Simulation summary

GFN1-xTB (tight binding) run on wurtzite SiGe (P63mc) finished: relative total energy (I4̄m2 phase taken as zero) = -407.8 meV/atom
r2SCAN run on zinc blende SnGe (remark: doubtful: it includes the strain energy of another functional's geometry) finished: relative total energy (I4̄m2 phase taken as zero) = -239.7 meV/atom